Calculated properties

Cs2RuOs(CN)6 [Fm-3m]
functional: r²SCAN+rVV10
differential Raman cross-section per unit volume of the most intense peak between 1800 and 2800 cm⁻¹: 6271.4 10⁻⁹ per cm and steradian